DFT results

| Crystal | Symmetry | Case | Theory | Remark | Lowest Γ-point phonon frequency excluding acoustic modes (imaginary reported as negative) [1/cm] |
|---|---|---|---|---|---|
| YSc2InN4 | I-4m2 | - | PBE | - | 131.4 |
| Si3C | P-4m2 | +3.6% biaxial strain in the (001) plane | SevenNet-0 (machine-learned potential) | doubtful: it relaxed to a cell whose proportions differ from the given one's by over 8% | 224.3 |
| PtPdSi2 | P21/m | under biaxial strain of -1% in the (010) plane | PBEsol | - | 63.48 |
| Ti12In2SnSi | P-6m2 | - | MACE-MPA-0 (machine-learned potential) | - | 78.04 |